Calculated properties

Calculations on the Au_In defect in cubic In2O3 (S6-symmetric In site, neutral) with DFT-r2SCAN yield a smallest eigenvalue of the on-site force-constant matrix of Au of 12.4 eV/Å², an on-site force constant of Au along the intermediate principal axis of 31.0 eV/Å² and a largest eigenvalue of the on-site force-constant matrix of Au of 34.2 eV/Å².